Simulation summary

Tl2AlTeI3 (P21) by r2SCAN+rVV10 -> calculated direct gap E_g^dir 1.86 eV
InAs-on-In₂AsSb stack (In₂AsSb strain +1.5%, cation-first sequence) by VASP (PBE) (remark: positive if it keeps its carrier in the second material) -> valence band offset 0.132 eV, conduction band discontinuity -0.204 eV